Task: estimate the MACE-MPA-0 (machine-learned potential) result for BaCa3Te4 (Pm-3m).
Answer: longitudinal acoustic velocity (polycrystalline average) 3.837 km/s, transverse sound velocity vt of the polycrystalline aggregate 2.248 km/s and Debye temperature from elastic constants 224.1 K

Task: estimate the SevenNet-l3i5 (machine-learned potential) result for Ag₄GaY (F4̄3m).
Answer: longitudinal acoustic velocity (polycrystalline average) 3.648 km/s, transverse sound velocity vt of the polycrystalline aggregate 1.558 km/s and Debye temperature from elastic constants 191.5 K

Q: What does DFT (LDA) give for Al₃AsBP₃ (Pm)?
A: The longitudinal acoustic velocity (polycrystalline average) is 7.543 km/s, the transverse sound velocity vt of the polycrystalline aggregate is 4.337 km/s and the Debye temperature from elastic constants is 545.3 K.

Q: What does hybrid DFT (HSE06) give for Al₆MoTi₄W (C2/m)?
A: The longitudinal acoustic velocity (polycrystalline average) is 6.338 km/s, the transverse sound velocity vt of the polycrystalline aggregate is 3.330 km/s and the Debye temperature from elastic constants is 444.1 K.

Task: estimate the DFT-PBEsol result for Al₂As₅B₂In (Cm).
Answer: longitudinal acoustic velocity (polycrystalline average) 5.643 km/s, transverse sound velocity vt of the polycrystalline aggregate 3.259 km/s and Debye temperature from elastic constants 399.7 K

Q: What does DFT-PBEsol give for Al₃HgSc₆Zn₂ (Cmmm)?
A: The longitudinal acoustic velocity (polycrystalline average) is 5.307 km/s, the transverse sound velocity vt of the polycrystalline aggregate is 2.930 km/s and the Debye temperature from elastic constants is 364.7 K.

Task: estimate the SevenNet-l3i5 (machine-learned potential) result for Ag₄InY (F4̄3m).
Answer: longitudinal acoustic velocity (polycrystalline average) 3.379 km/s, transverse sound velocity vt of the polycrystalline aggregate 1.331 km/s and Debye temperature from elastic constants 163.0 K

Task: estimate the DFT-PBEsol result for Y3ZnCd2In6 (C2/m).
Answer: longitudinal acoustic velocity (polycrystalline average) 4.034 km/s, transverse sound velocity vt of the polycrystalline aggregate 2.349 km/s and Debye temperature from elastic constants 274.2 K

Q: What does PET-OMAD-S (machine-learned potential) give for Sr3AuN (Pm-3m)?
A: The longitudinal acoustic velocity (polycrystalline average) is 3.569 km/s, the transverse sound velocity vt of the polycrystalline aggregate is 2.015 km/s and the Debye temperature from elastic constants is 223.7 K.

Q: What does DFT-PBEsol give for Hf₆InSc₂ (Immm)?
A: The longitudinal acoustic velocity (polycrystalline average) is 3.823 km/s, the transverse sound velocity vt of the polycrystalline aggregate is 2.068 km/s and the Debye temperature from elastic constants is 246.8 K.

Task: estimate the PET-MAD-S 1.6 (machine-learned potential) result for InLiMoOs (F4̄3m).
Answer: longitudinal acoustic velocity (polycrystalline average) 4.489 km/s, transverse sound velocity vt of the polycrystalline aggregate 1.941 km/s and Debye temperature from elastic constants 262.9 K

Q: What does PET-OMAD-S (machine-learned potential) give for AgPdSc₂ (Fm3̄m)?
A: The longitudinal acoustic velocity (polycrystalline average) is 4.617 km/s, the transverse sound velocity vt of the polycrystalline aggregate is 2.243 km/s and the Debye temperature from elastic constants is 284.9 K.